compound & space group & theory & mean Bader atomic volume of strontium [Å^3] & mean Bader atomic volume of cadmium [Å^3] & mean Bader atomic volume of silicon [Å^3] \\
\hline
SrCdSi & P6₃/mmc & r2SCAN & 20.3 & 26.6 & 32.7 \\